Q: What does r²SCAN+U+rVV10 give for YCoTiI7 (space group P-1, triclinic)?
A: The density is 4.55 g/cm³ and the energy above competing phases is 61 meV/atom.

Q: What does r²SCAN+rVV10 give for Nb2SeO6 (space group Immm, orthorhombic)?
A: The energy of formation is -2.10 eV per atom.

Task: estimate the r²SCAN result for CaMg3Zn2P4 (space group P-3m1, trigonal).
Answer: energy of formation -0.83 eV per atom

Task: estimate the r²SCAN result for Co6Ir (space group P63/m).
Answer: volume 11.3 Å³ per atom

Task: estimate the PBEsol result for ZrCoPdIn (space group F-43m, cubic).
Answer: largest atomic moment 1.07 μB, magnetisation 0.00 T, size of the spin polarisation at Fermi level 0.00 % and lead of parallel spins over the best other order -35 meV per magnetic atom

Task: estimate the r²SCAN+U result for Mg3V5O8 (space group P42/mmc, tetragonal).
Answer: calculated least direct gap 2.12 eV

Q: What does r²SCAN give for NiPd2 (space group I4/mmm, tetragonal)?
A: The shear modulus is 72 GPa and the Young's modulus is 192 GPa.

Q: What does r²SCAN give for Sr3Ni8B8 (space group C2/m, monoclinic)?
A: The bulk modulus is 108 GPa.

Q: What does r²SCAN give for Th8PaNi18Ir27 (space group Amm2, orthorhombic)?
A: The density is 16.05 g/cm³, the energy above competing phases is 18 meV/atom, the cohesive energy is 6.67 eV/atom and the states at Fermi level is 0.67 per eV per atom.

Task: estimate the r²SCAN+DMFT at 600 K with U = 5 eV and a fixed double counting result for NiPd2Zn (space group P4/mmm, tetragonal) (u: 5.0, double counting: fixed, bands: r2scan, kelvin: 600).
Answer: magnetic ions' share of the states at the poorer edge of the gap by DMFT, taken as 0 if there is no gap or a wide band sets it 0.00 %

Task: estimate the r²SCAN result for Fe6RhGaN2 (space group R-3m, rhombohedral).
Answer: shear modulus 33 GPa and Young's modulus 93 GPa

Q: What does r²SCAN+rVV10 give for Y2Mn2Te5 (space group Cm, monoclinic)?
A: The volume is 33.0 Å³ per atom.